DFT results

With M06-SX, we obtain for CsRbLi2Se2 (cesium rubidium lithium selenide) (space group P4mm) a computed electronic band gap of 3.35 eV.
With HSE06, we obtain for intermetallic YCoZnAl2 (space group I4mm) a computed electronic band gap of 0.00 eV.
With HSE06, we obtain for MgCd3S4 (magnesium cadmium sulfide) (space group P3m1) (under uniaxial strain of +3% in the [0001] direction) a computed electronic band gap of 2.40 eV.
Experiment gives Ca2SnO4 (Pbam) a band gap of 5.05 eV. Calculations on Ca2SnO4 (space group Pbam) with HSE06 yield a computed electronic band gap of 4.50 eV.
With r²SCAN+D3(BJ), we obtain for Na2CsNbO4 (space group I-42m) a computed electronic band gap of 4.58 eV.
Calculations on In2Al2PSb3 (space group P3m1) with r²SCANh yield a computed electronic band gap of 0.43 eV.
Calculations on Sr4SeS5 (space group Cm) with PBEsol yield a computed electronic band gap of 1.65 eV.
With r2SCAN, we obtain for ScNiRh2B2 (scandium nickel rhodium boride) (space group Cccm) a computed electronic band gap of 0.00 eV.
Calculations on intermetallic NbRu2Pt (space group P4/mmm) (shear strain of +1.12% between the [100] and [001] directions) with HSE06 yield a computed electronic band gap of 0.00 eV.
Calculations on Li2AgAuHfS4 (space group I222) with HSE06 yield a computed electronic band gap of 2.34 eV.
Calculations on CaClAt (space group P4/nmm) with PBEsol yield a computed electronic band gap of 2.91 eV.
Calculations on intermetallic Li2AgCu2 (space group I4/mmm) with HSE06 yield a computed electronic band gap of 0.00 eV.
Calculations on Pb3Sn3SeS5 (space group Cm) ((100) biaxial strain, ε = +1.5%) with PBEsol yield a computed electronic band gap of 0.32 eV.
In experiments on Ta2O5 (phase not stated) at ambient pressure, the band gap is 4.2 eV (300 K). With PBEsol, we obtain for Ta2O5 (tantalum oxide) (space group Cmmm) (P = 1.5 GPa) a computed electronic band gap of 2.11 eV.
In experiments on Na0.5Bi0.5TiO3 (alloy, R3c), the optical gap is 3.03 eV (ceramic, UV-visible). Calculations on NaBiTi2O6 (sodium bismuth titanium oxide) (space group Imm2) with PBEsol yield a computed electronic band gap of 2.32 eV.
Calculations on Y2Zn2AsSbO2 (space group P4mm) (at the lattice parameters of La2Zn2AsSbO2) with r2SCAN yield a computed electronic band gap of 0.86 eV.
With RS-DDH+SOC, we obtain for Ag2GeTeO6 (space group R3) (at the lattice parameters of Ag2SiTeO6) a computed electronic band gap of 2.93 eV.
Calculations on Li3AgSn2O6 (lithium silver tin oxide) (space group P21) with vdW-DF3-opt2 yield a computed electronic band gap of 0.38 eV.
Calculations on GaAl3Sb3As (space group Pmm2) ((100) biaxial strain, ε = +0.75%) with HSE06 yield a computed electronic band gap of 1.17 eV.
Measurements on unstrained Se (grey (trigonal), P3121) find a band gap of 1.8 eV. With rev-vdW-DF2, we obtain for trigonal Se ((11-20) biaxial strain, ε = +1.6%) a computed electronic band gap of 0.40 eV.
Calculations on NaAgF6 (space group R-3) with GW (G0W0 from HSE06) yield a computed electronic band gap of 6.07 eV.
With optB88-vdW, we obtain for GeSi2 (space group P-3m1) (at 1 GPa) a computed electronic band gap of 0.60 eV.
Calculations on Al5P4As (space group I-4m2) (under uniaxial strain of -2.4% in the [100] direction) with HSE06 yield a computed electronic band gap of 1.96 eV.
Calculations on intermetallic CaAuAg (space group Imma) with rev-vdW-DF2 yield a computed electronic band gap of 0.00 eV.
With HSE06, we obtain for InGaAsP (space group P-4m2) a computed electronic band gap of 1.17 eV.
Calculations on intermetallic Pt3Zn (space group I4/mmm) (at the lattice parameters of Ir3Zn) with HSE06 yield a computed electronic band gap of 0.00 eV.
Measurements on unstrained PdIn (B2, Pm-3m) find a band gap of 0 eV (a metal, no gap). Calculations on PdIn (space group Pm-3m) (-1.6% uniaxial strain along [110]) with HSE06 yield a computed electronic band gap of 0.00 eV.
Calculations on Ni2C (nickel carbide) (space group I4/mcm) with LDA yield a computed electronic band gap of 0.00 eV.
Calculations on HfNbCu (space group P4/nmm) with r2SCAN yield a computed electronic band gap of 0.00 eV.
Calculations on Mg3Zn2Te5 (magnesium zinc telluride) (space group I-4m2) with M05-2X yield a computed electronic band gap of 4.83 eV.
In the lab, Si0.5Ge0.5 (alloy, amorphous) shows an optical gap of 1.43 eV (film, hydrogenated a-Si,Ge:H, about 50 at.% Ge, magnetron sputtered, Tauc plot). With HSE06, we obtain for SiGe (space group C2/m) (P = 2 GPa) a computed electronic band gap of 1.04 eV.
With HSE03, we obtain for HfTi3Zr4N2 (hafnium titanium zirconium nitride) (space group Fmmm) a computed electronic band gap of 0.00 eV.